[GGA-PBE] Mn6Ru2Cu in I4/mmm, no. 139: net magnetic moment = 0.0 μB per atom
[r2SCAN+rVV10] Lu4TaNb3O16 in P2, no. 3: net magnetic moment = 0.0 μB per atom
[r2SCAN+rVV10] RbZn2(BO3)Cl2 in R32, no. 155: net magnetic moment = 0.0 μB per atom
[r²SCAN] Sr2InF7 in Aem2, no. 39: net magnetic moment = 0.0 μB per atom
[r²SCAN] Cd3Mn2S5 in I-4m2, no. 119: net magnetic moment = 0.0 μB per atom
[r2SCAN+rVV10] orthorhombic PdSe2 in Pbca: net magnetic moment = 0.0 μB per atom
[r2SCAN+D4] Al(OH)3·H2O in Pc, no. 7: net magnetic moment = 0.0 μB per atom
[r²SCAN] Ti6Si2B in P-62m: net magnetic moment = 0.0 μB per atom
[HSE06+D3] Sr2MgBr6 in P-31m, no. 162: net magnetic moment = 0.0 μB per atom
[PBE0] Ba2Zr3F16 in P-1: net magnetic moment = 0.0 μB per atom
[r²SCAN] MoF3 (molybdenum trifluoride) in R-3c, no. 167: net magnetic moment = 0.0 μB per atom
[r2SCAN+D4] GaOI in Pca2_1, no. 29: net magnetic moment = 0.0 μB per atom
[r2SCAN+U] Mn2Pt3O8 in R-3m, no. 166: net magnetic moment = 0.0 μB per atom
[r²SCAN] La2Re4AlSi3C2 in P4mm: net magnetic moment = 0.0 μB per atom
[r²SCAN] CaAu2 in Imma, no. 74: net magnetic moment = 0.0 μB per atom
[r2SCAN+rVV10] TiTaS in P4/nmm, no. 129: net magnetic moment = 0.0 μB per atom